Calculations on trigonal InN2Y (space group P3m1) with RPBE yield an E_form of -0.57 eV per atom.
Calculations on monoclinic CrMn3O8 (space group C2/m) with GGA-PBE yield a unit-cell edge length a of 8.873 Å, a b lattice parameter of 5.768 Å, a lattice constant c of 4.431 Å, a density of 5.049 g/cm^3, an average nearest-neighbour interatomic distance of 1.892 Å and a conventional unit cell angle β of 90.02 deg.